Calculated properties

## nickel monosilicide [#62], random substitution of silicon by indium, 12.0 defects per 100 lattice sites, i.e. 24% of the Si sublattice, static lattice, directionally averaged
r2SCAN + Kubo-Greenwood on PBEsol geometries results
remark: a cell changed shape, which a film might not allow
residual resistivity ρ0: 54.7 μΩ cm
residual resistivity per unit defect concentration: 4.6 μΩ cm per % of sites

## CuAl2 [I4/mcm], randomly placed S atoms on Al sites, 2.9 per 100 lattice sites, or 4% of the Al sites, atoms at rest, averaged over directions
LDA + Kubo-Greenwood on PBEsol geometries results
remark: many defects may have changed form on relaxing
residual resistivity ρ0: 23.3 μΩ cm
residual resistivity per unit defect concentration: 8.2 μΩ cm per % of sites

## ruthenium aluminide [#221], random substitution of aluminum by zirconium, 11.8 defects per 100 lattice sites, i.e. 24% of the Al sublattice, static lattice, directionally averaged
PBEsol + Kubo-Greenwood results
residual resistivity ρ0: 47.8 μΩ cm
residual resistivity per unit defect concentration: 4.1 μΩ cm per % of sites

## niobium [#229], randomly distributed N interstitials, 6.0 defects per 100 lattice sites, static lattice, directionally averaged
r2SCAN + Kubo-Greenwood on PBEsol geometries results
remark: not checked against measurements
residual resistivity ρ0: 28.3 μΩ cm
residual resistivity per unit defect concentration: 4.7 μΩ cm per % of sites